Within PBE0-D3(BJ)//ωB97X-D3(BJ), the gas-phase ligand exchange Ru(CH3)Cp(CO)2 + Zn(C2H5)2 → Ru(C2H5)Cp(CO)2 + Zn(C2H5)(CH3) (remark: not checked against measurements) is found to have a heat of reaction ΔH at 298 K of -15.7 kJ/mol.
Within r2SCAN-D4//ωB97X-D3(BJ), the bimolecular gas-phase exchange Sn(CH3)4 + BH3 → SnH(CH3)3 + BH2CH3 (remark: not checked against measurements) is found to have a heat of reaction ΔH at 298 K of -35.6 kJ/mol.
Within r2SCAN-D4//ωB97X-D3(BJ), the gas-phase oxidative addition RhCl(PF3) + GeH4 → RhH(GeH3)Cl(PF3) (remark: the same calculation in ωB97M-V missed its lab check on transition metals' reaction enthalpies) is found to have a heat of reaction ΔH at 298 K of -206.5 kJ/mol.
SiBr4 + PH3 → PH2SiBr3 + HBr (gas-phase protonolysis) was studied in PW6B95-D3(BJ)//ωB97X-D3(BJ), where its heat of reaction ΔH at 298 K equals 53.6 kJ/mol.
Within r2SCAN-D4//ωB97X-D3(BJ), the gas-phase reaction CoCp(CO)2 + Si(OCH3)(OSiH3)3 → Co(CH3O)(CO)2 + Si(OSiH3)3(cyclo[CHCHCHCHCH]) (second reactant: a molecular model of a methoxy group; surface modeled: silica) (remark: not checked against measurements) is found to have a heat of reaction ΔH at 298 K of 259.8 kJ/mol.
the gas-phase ligand exchange RuOF4 + (CH3)3CNH2 → RuO((CH3)3CNH)F3 + HF was studied in r2SCAN-D4//ωB97X-D3(BJ) (remark: the same calculation in ωB97M-V missed its lab check on transition metals' reaction enthalpies), where its heat of reaction ΔH at 298 K equals -98.2 kJ/mol.
the gas-phase abstraction Hf(N(CH3)2)3Cp + OH → Hf(CH3NCH2)(N(CH3)2)2Cp + H2O was studied in ωB97M-V//ωB97X-D3(BJ) (remark: this method missed its lab check on transition metals' reaction enthalpies), where its heat of reaction ΔH at 298 K equals -123.4 kJ/mol, its reaction free energy ΔG at 100 °C and 1 bar equals -123.4 kJ/mol, its reaction free energy ΔG at 200 °C and 1 bar equals -124.0 kJ/mol, its reaction free energy ΔG at 300 °C and 1 bar equals -124.8 kJ/mol and its reaction free energy ΔG at 400 °C and 1 bar equals -125.6 kJ/mol.
Within PW6B95-D3(BJ)//ωB97X-D3(BJ), the bimolecular gas-phase exchange ZrHCl3 + SiH4 → ZrH2Cl2 + SiH3Cl (remark: not checked against measurements) is found to have a heat of reaction ΔH at 298 K of 127.3 kJ/mol.